Simulation summary

crystal & symmetry & method & result \\
\hline
YNiIr2Al4 & R-3m & r2SCAN & imaginary dielectric function ε$_{2}$ (interband only) at 0.5 eV 61; imaginary dielectric function ε$_{2}$ (interband only) at 0.75 eV 40; imaginary dielectric function ε$_{2}$ (interband only) at 1 eV 36; imaginary dielectric function ε$_{2}$ (interband only) at 1.25 eV 26; imaginary dielectric function ε$_{2}$ (interband only) at 1.5 eV 19; imaginary dielectric function ε$_{2}$ (interband only) at 2 eV 14 \\
intermetallic Sc$_{6}$Ru$_{5}$Cu & Immm & r2SCAN & imaginary dielectric function ε$_{2}$ (interband only) at 3 eV 14; imaginary dielectric function ε$_{2}$ (interband only) at 5 eV 12 \\
intermetallic NbPd$_{2}$Pt$_{5}$ & I4/mmm & r2SCAN & imaginary dielectric function ε$_{2}$ (interband only) at 0.5 eV 98; imaginary dielectric function ε$_{2}$ (interband only) at 0.75 eV 90; imaginary dielectric function ε$_{2}$ (interband only) at 1 eV 71; imaginary dielectric function ε$_{2}$ (interband only) at 1.25 eV 63; imaginary dielectric function ε$_{2}$ (interband only) at 1.5 eV 49; imaginary dielectric function ε$_{2}$ (interband only) at 2 eV 31 \\
intermetallic SrMgBi$_{2}$ & I4/mmm & r2SCAN+rVV10 & imaginary dielectric function ε$_{2}$ (interband only) at 3 eV 17; imaginary dielectric function ε$_{2}$ (interband only) at 5 eV 8.1 \\
zirconium iridium silicide Zr$_{2}$IrSi & Amm2 & r2SCAN & imaginary dielectric function ε$_{2}$ (interband only) at 0.5 eV 57; imaginary dielectric function ε$_{2}$ (interband only) at 0.75 eV 36; imaginary dielectric function ε$_{2}$ (interband only) at 1 eV 32; imaginary dielectric function ε$_{2}$ (interband only) at 1.25 eV 30; imaginary dielectric function ε$_{2}$ (interband only) at 1.5 eV 38; imaginary dielectric function ε$_{2}$ (interband only) at 2 eV 28 \\
magnesium ruthenium phosphide Mg$_{2}$Ru$_{12}$P$_{7}$ & P$\bar{6}$ & r2SCAN & imaginary dielectric function ε$_{2}$ (interband only) at 3 eV 18; imaginary dielectric function ε$_{2}$ (interband only) at 5 eV 11 \\
intermetallic NiRh$_{4}$Ir$_{5}$ & P4/mmm & r2SCAN & imaginary dielectric function ε$_{2}$ (interband only) at 0.5 eV 152; imaginary dielectric function ε$_{2}$ (interband only) at 0.75 eV 83; imaginary dielectric function ε$_{2}$ (interband only) at 1 eV 58; imaginary dielectric function ε$_{2}$ (interband only) at 1.25 eV 47; imaginary dielectric function ε$_{2}$ (interband only) at 1.5 eV 43; imaginary dielectric function ε$_{2}$ (interband only) at 2 eV 35 \\
intermetallic Hf$_{2}$NbSn & P4/mmm & r2SCAN & imaginary dielectric function ε$_{2}$ (interband only) at 3 eV 18; imaginary dielectric function ε$_{2}$ (interband only) at 5 eV 9.3 \\
CoRhTe4 & P2/m & r2SCAN+rVV10 & imaginary dielectric function ε$_{2}$ (interband only) at 0.5 eV 34; imaginary dielectric function ε$_{2}$ (interband only) at 0.75 eV 26; imaginary dielectric function ε$_{2}$ (interband only) at 1 eV 26; imaginary dielectric function ε$_{2}$ (interband only) at 1.25 eV 21; imaginary dielectric function ε$_{2}$ (interband only) at 1.5 eV 18; imaginary dielectric function ε$_{2}$ (interband only) at 2 eV 20 \\
intermetallic Sr$_{5}$YZn$_{6}$ & Cmmm & r2SCAN & imaginary dielectric function ε$_{2}$ (interband only) at 3 eV 5.3; imaginary dielectric function ε$_{2}$ (interband only) at 5 eV 4.4 \\
intermetallic CaCu$_{2}$Au$_{10}$ & Fmmm & r2SCAN & imaginary dielectric function ε$_{2}$ (interband only) at 3 eV 8.4; imaginary dielectric function ε$_{2}$ (interband only) at 5 eV 5.0 \\
TiVMo3 & Cmcm & r2SCAN & imaginary dielectric function ε$_{2}$ (interband only) at 3 eV 20; imaginary dielectric function ε$_{2}$ (interband only) at 5 eV 16 \\
intermetallic Mg$_{3}$Pt$_{4}$Sn & I4/mmm & r2SCAN & imaginary dielectric function ε$_{2}$ (interband only) at 0.5 eV 76; imaginary dielectric function ε$_{2}$ (interband only) at 0.75 eV 36; imaginary dielectric function ε$_{2}$ (interband only) at 1 eV 23; imaginary dielectric function ε$_{2}$ (interband only) at 1.25 eV 17; imaginary dielectric function ε$_{2}$ (interband only) at 1.5 eV 15; imaginary dielectric function ε$_{2}$ (interband only) at 2 eV 14 \\
strontium iridium palladium arsenide Sr$_{2}$Ir$_{3}$PdAs$_{4}$ & P$\bar{4}$m2 & r2SCAN & imaginary dielectric function ε$_{2}$ (interband only) at 0.5 eV 60; imaginary dielectric function ε$_{2}$ (interband only) at 0.75 eV 53; imaginary dielectric function ε$_{2}$ (interband only) at 1 eV 25; imaginary dielectric function ε$_{2}$ (interband only) at 1.25 eV 28; imaginary dielectric function ε$_{2}$ (interband only) at 1.5 eV 20; imaginary dielectric function ε$_{2}$ (interband only) at 2 eV 8.7 \\
La2Ni7Al3 & P2/m & r2SCAN & imaginary dielectric function ε$_{2}$ (interband only) at 3 eV 10; imaginary dielectric function ε$_{2}$ (interband only) at 5 eV 7.8 \\
ScIrCuIn & F-43m & r2SCAN & imaginary dielectric function ε$_{2}$ (interband only) at 3 eV 16; imaginary dielectric function ε$_{2}$ (interband only) at 5 eV 12 \\
barium yttrium manganese oxide BaYMn$_{2}$O$_{5}$ & P4/nmm & r2SCAN+U & imaginary dielectric function ε$_{2}$ (interband only) at 0.5 eV 0.00; imaginary dielectric function ε$_{2}$ (interband only) at 0.75 eV 0.48; imaginary dielectric function ε$_{2}$ (interband only) at 1 eV 15; imaginary dielectric function ε$_{2}$ (interband only) at 1.25 eV 3.7; imaginary dielectric function ε$_{2}$ (interband only) at 1.5 eV 1.4; imaginary dielectric function ε$_{2}$ (interband only) at 2 eV 0.60 \\
K2NaMgF6 & Fm-3m & r2SCAN & imaginary dielectric function ε$_{2}$ (interband only) at 0.5 eV 2.1; imaginary dielectric function ε$_{2}$ (interband only) at 0.75 eV 0.98; imaginary dielectric function ε$_{2}$ (interband only) at 1 eV 0.38; imaginary dielectric function ε$_{2}$ (interband only) at 1.25 eV 0.05; imaginary dielectric function ε$_{2}$ (interband only) at 1.5 eV 0.49; imaginary dielectric function ε$_{2}$ (interband only) at 2 eV 0.11 \\
Cu3Au2Zn4 & C2/m & r2SCAN & imaginary dielectric function ε$_{2}$ (interband only) at 0.5 eV 86; imaginary dielectric function ε$_{2}$ (interband only) at 0.75 eV 35; imaginary dielectric function ε$_{2}$ (interband only) at 1 eV 13; imaginary dielectric function ε$_{2}$ (interband only) at 1.25 eV 7.2; imaginary dielectric function ε$_{2}$ (interband only) at 1.5 eV 4.9; imaginary dielectric function ε$_{2}$ (interband only) at 2 eV 6.6 \\
Mg2Zn4Ga3 & P-1 & r2SCAN & imaginary dielectric function ε$_{2}$ (interband only) at 3 eV 14; imaginary dielectric function ε$_{2}$ (interband only) at 5 eV 2.2 \\
gold tin arsenide AuSn$_{5}$As$_{4}$ & I4/mmm & r2SCAN & imaginary dielectric function ε$_{2}$ (interband only) at 0.5 eV 65; imaginary dielectric function ε$_{2}$ (interband only) at 0.75 eV 61; imaginary dielectric function ε$_{2}$ (interband only) at 1 eV 72; imaginary dielectric function ε$_{2}$ (interband only) at 1.25 eV 53; imaginary dielectric function ε$_{2}$ (interband only) at 1.5 eV 39; imaginary dielectric function ε$_{2}$ (interband only) at 2 eV 33 \\
CaCo3Ge2 & P6/mmm & r2SCAN & imaginary dielectric function ε$_{2}$ (interband only) at 0.5 eV 62; imaginary dielectric function ε$_{2}$ (interband only) at 0.75 eV 39; imaginary dielectric function ε$_{2}$ (interband only) at 1 eV 39; imaginary dielectric function ε$_{2}$ (interband only) at 1.25 eV 27; imaginary dielectric function ε$_{2}$ (interband only) at 1.5 eV 18; imaginary dielectric function ε$_{2}$ (interband only) at 2 eV 14 \\
Pr3AlN & Pm-3m & r2SCAN+rVV10 & imaginary dielectric function ε$_{2}$ (interband only) at 3 eV 11; imaginary dielectric function ε$_{2}$ (interband only) at 5 eV 5.7 \\
intermetallic ZrTiRu & Imma & r2SCAN & imaginary dielectric function ε$_{2}$ (interband only) at 3 eV 21; imaginary dielectric function ε$_{2}$ (interband only) at 5 eV 12 \\